First-principles data

adlayer of MeCp on Si-terminated ZrSi2(021) (axes c < a < b), slab cell with a surface area of 1.53 nm² by RPBE//rev-vdW-DF2 (remark: not checked against measurements) → mean formation energy per adsorbate (4.6 per nm², against CH4(g) and H2(g)) 8.04 eV
OH adlayer/MoSi₂(101̄1) (hexagonal phase, Si-terminated), slab cell with a surface area of 1.07 nm² by rev-vdW-DF2 (remark: not checked against measurements; the surface itself rearranges; a forced packing, past saturation) → mean formation energy per adsorbate (17.8 per nm², against H2O(g) and H2(g)) -0.72 eV
adlayer of TiCp on Si/Ti-terminated C54-TiSi2(131) (axes a < b < c), slab cell with a surface area of 1.11 nm² by optB88-vdW//rev-vdW-DF2 (remark: not checked against measurements) → mean formation energy per adsorbate (0.9 per nm², against Ti(s), CH4(g) and H2(g)) 3.39 eV, mean formation energy per adsorbate (1.8 per nm², against Ti(s), CH4(g) and H2(g)) 3.35 eV, mean formation energy per adsorbate (2.7 per nm², against Ti(s), CH4(g) and H2(g)) 3.32 eV, mean formation energy per adsorbate (3.6 per nm², against Ti(s), CH4(g) and H2(g)) 3.57 eV, mean formation energy per adsorbate (4.5 per nm², against Ti(s), CH4(g) and H2(g)) 4.03 eV
adlayer of iPr-amd on Al/Co-terminated CoAl(110), 1.6 nm² cell, iPr-amd: N,N'-diisopropylacetamidinate by RPBE//rev-vdW-DF2 (remark: not checked against measurements) → mean formation energy per adsorbate (1.3 per nm², against CH4(g), NH3(g) and H2(g)) 9.03 eV, mean formation energy per adsorbate (1.9 per nm², against CH4(g), NH3(g) and H2(g)) 9.50 eV
Al(CH₃) adlayer on the Ir(211) surface, slab cell with a surface area of 1.09 nm² by RPBE//rev-vdW-DF2 (remark: not checked against measurements) → mean formation energy per adsorbate (9.1 per nm², against Al(s), CH4(g) and H2(g)) -1.00 eV, mean formation energy per adsorbate (11.0 per nm², against Al(s), CH4(g) and H2(g)) -0.60 eV
an adlayer of atomic P on Al/Ir-terminated IrAl(110), 1.02 nm² cell by rev-vdW-DF2 (remark: not checked against measurements) → mean formation energy per adsorbate (13.7 per nm², against PH3(g) and H2(g)) -0.72 eV, mean formation energy per adsorbate (15.6 per nm², against PH3(g) and H2(g)) -0.63 eV
SiF-covered Si-terminated NbSi₂(101̄2), slab cell with a surface area of 1.53 nm² by r²SCAN+rVV10//rev-vdW-DF2 (remark: not checked against measurements) → mean formation energy per adsorbate (0.7 per nm², against HF(g), SiH4(g) and H2(g)) -1.92 eV, mean formation energy per adsorbate (2.0 per nm², against HF(g), SiH4(g) and H2(g)) -1.98 eV, mean formation energy per adsorbate (3.9 per nm², against HF(g), SiH4(g) and H2(g)) -1.90 eV, mean formation energy per adsorbate (7.8 per nm², against HF(g), SiH4(g) and H2(g)) -1.64 eV, mean formation energy per adsorbate (9.8 per nm², against HF(g), SiH4(g) and H2(g)) -1.48 eV
CN adsorbed on Al/Ni-terminated NiAl(110), slab cell with a surface area of 0.94 nm² by RPBE//rev-vdW-DF2 (remark: not checked against measurements; may be far too high, as forms that rebuild the surface were set aside) → mean formation energy per adsorbate (12.8 per nm², against CH4(g), NH3(g) and H2(g)) 3.89 eV
N adatom layer on the (211) face of rhodium, slab cell with a surface area of 1.07 nm² by RPBE//rev-vdW-DF2 (remark: the surface itself rearranges; at best metastable in rev-vdW-DF2) → mean formation energy per adsorbate (16.9 per nm², against N2(g)) 1.01 eV
atomic Ta adlayer on Si-terminated TaSi₂(101̄2), slab cell with a surface area of 1.53 nm² by rev-vdW-DF2 (remark: not checked against measurements; at best metastable in rev-vdW-DF2; lies above a mixture of thinner and denser layers in rev-vdW-DF2; may be far too high, as forms that rebuild the surface were set aside) → mean formation energy per adsorbate (7.9 per nm², against Ta(s)) 0.52 eV
SiH₃-covered Si-terminated Mo₅Si₃(110), slab cell with a surface area of 1.01 nm² by RPBE//rev-vdW-DF2 (remark: not checked against measurements) → mean formation energy per adsorbate (1.0 per nm², against SiH4(g) and H2(g)) -0.81 eV, mean formation energy per adsorbate (2.0 per nm², against SiH4(g) and H2(g)) -0.75 eV, mean formation energy per adsorbate (3.0 per nm², against SiH4(g) and H2(g)) -0.69 eV, mean formation energy per adsorbate (5.0 per nm², against SiH4(g) and H2(g)) -0.44 eV, mean formation energy per adsorbate (6.0 per nm², against SiH4(g) and H2(g)) -0.37 eV, mean formation energy per adsorbate (7.0 per nm², against SiH4(g) and H2(g)) -0.20 eV
adlayer of RuCp on Ru/Si-terminated CsCl-type RuSi(110), slab cell with a surface area of 1.7 nm² by optB88-vdW//rev-vdW-DF2 (remark: not checked against measurements; a forced packing, past saturation) → mean formation energy per adsorbate (4.7 per nm², against Ru(s), CH4(g) and H2(g)) 6.00 eV